the aqueous cleavage of the Ge-Ge bond of GeH(GeH3)F-GeH3 (a cluster model of germanium) by HF, 3 further explicit waters, etchant at 1 mol/L, associative path | PBE0-D3(BJ)/SMD//B3LYP-D4 (remark: this method missed its lab check; the change with temperature is unreliable; ωB97M-V's barriers for Ge and SiGe are far above those from measured etch rates) | log10 of the Eyring rate per bond in s⁻¹ (80 °C, 1 mol/L of etchant) -10.1
aqueous Si(NHSiH3)(OSiH3)(OH)-OSiH3 + H3PO4 reaction (Si–O cleavage, silicon oxynitride cluster model), extra explicit waters: 3, etchant: 1 M, mechanism: associative | PBE0-D3(BJ)/SMD//B3LYP-D4 (remark: this method missed its lab check; the change with temperature is unreliable) | log10 of the Eyring rate per bond in s⁻¹ (80 °C, 1 mol/L of etchant) 1.4 | log10 of the Eyring rate per bond in s⁻¹ (160 °C, 1 mol/L of etchant) 1.3